Calculated properties

| Formula | Space group | Functional | Remark | Mean bond length between the Pd site and its 16 nearest neighbours [Å] |
|---|---|---|---|---|
| NaPdGa8 | C2/m | PBEsol | doubtful | 3.321 |